Cd2GeSiP4 (space group I-4) by WC => average volume per atom 21.7 Å^3/atom
Fr2CuAgTiTe4 (space group No. 21) by r²SCAN => static dielectric constant ε_0 9.3
NbSn3S8 (space group No. 164), external pressure of 1 GPa by LDA => density of states within about 0.4 eV of the Fermi energy 0.313 states/eV per atom
ordered MgS0.25Se0.75 (space group No. 221), -1.5% uniaxial deformation along [001] by HSE06 => calculated lowest direct band-gap energy E_dir 2.775 eV